Simulation summary

Task: estimate the r2SCAN result for Zr2LuN2 [P-3m1].
Answer: theoretical density 8.50 g/cm3, decomposition energy (negative if stable) 124 meV atom⁻¹, cohesive energy 6.59 eV per atom and N(EF) 0.60 per eV per atom

Task: estimate the PBE result for CsIF4 [I4/mcm].
Answer: theoretical density 3.63 g/cm3, decomposition energy (negative if stable) -41 meV atom⁻¹ and cohesive energy 3.08 eV per atom